{"compound": "triclinic ordered In0.25Al0.75Sb0.25As0.75", "space_group": "P1", "method": "LDA", "remark": "doubtful: it includes the strain energy of another functional's geometry", "ΔE_mix vs. Cm InAl3Sb4 and Cm InAl3As4 [meV/atom]": 19.79}